Simulation summary

At the DD-PBE0 on HSE06 geometries level, Nb on Hf's site next to interstitial H in monoclinic HfO2 [P21/c] (charge -1, spin 1/2, about C1 symmetry, nucleus: Hf with 7 O at 2.01 to 2.27 Å, 3.9 Å from the atom with the most spin) (remark: hardly checked against measurements for such a metal; the isotropic part lacks core polarization) shows a Hf-177 isotropic HFCC of 5.94 MHz and a ¹⁷⁷Hf anisotropic hyperfine parameter b (A∥ = a + 2b) of 0.38 MHz.